r²SCAN predicts that La2YPd9 (P4/mmm) has a color coordinate L* of 76, a CIE a* of 1, a b* value of -3 and a CIE 1976 a,b chroma of 3. r2SCAN+rVV10 gives Cs2LiNbSe4 (Fddd) an electric field gradient (EFG) V$_{zz}$ at cesium nuclei of 2.58 ×10²¹ V/m², a Cs quadrupolar asymmetry parameter η$_Q$ of 0.09, an absolute value of the nuclear quadrupole coupling constant of cesium of 0.214 MHz, a position of the highest-frequency peak in the cesium NQR spectrum of 0.046 MHz, an electric field gradient (EFG) V$_{zz}$ at lithium nuclei of -0.046 ×10²¹ V/m² and a Li quadrupolar asymmetry parameter η$_Q$ of 0.35.